Calculated properties

When Ag4CeMg2 (I4/mmm) is calculated with r2SCAN, the density of electronic states at ε_F is 0.57 per eV per atom.